monoclinic Co₆AgCu [C2/m] | PBEsol | a: 7.995 Å | cell length b: 3.540 Å | unit cell dimension c: 7.155 Å | theoretical density: 9.614 g/cm³ | average nearest-neighbour interatomic distance: 2.447 Å | β (conventional cell): 116.4 degrees
monoclinic CoCu₆Al₇ [P2/m] | r2SCAN | a: 6.565 Å | cell length b: 2.898 Å | unit cell dimension c: 9.409 Å | theoretical density: 5.908 g/cm³ | average nearest-neighbour interatomic distance: 2.512 Å | β (conventional cell): 98.91 degrees